r2SCAN predicts that cubic Au7As in Fm-3m, cubic has a states at the Fermi level of 0.29 per eV per atom.